Task: estimate the r2SCAN ΔSCF on r2SCAN+rVV10 geometries result for a surface Zn atom (bonded to 4 O; 1.3 Å below the adsorbate-free surface's top heavy atom) beside intact adsorbed SiH4 on hydroxylated wurtzite ZnO(0001), with 5.6 bridging OH per nm² (coverage 0.92 per nm²) (remark: its lab check passed, but had no case like this; the slab has an unscreened polarization field; at best metastable, as a reacted form is lower; a bond of the surface opens).
Answer: final-state component of the Zn 2p3/2 CLS (referenced to the substrate line) 0.20 eV